Computed values

interstitial-type H defect near the boundary of non-crystalline Al2O3 on non-crystalline InGa3Zn2O8, host a-InGa3Zn2O8, depth from interface 1: 0.9 Å, bonded neighbors: 1 O at q = +1, 1 Ga and 1 Zn at q = -1
functional: r²SCAN
remark: one site in one model; one charge is only metastable; the glass itself may hold the carrier; its depth differs with its charge; the same calculation in HSE06 missed its lab check
+1/-1 CTL referenced to the VBM of amorphous InGa3Zn2O8: 2.60 eV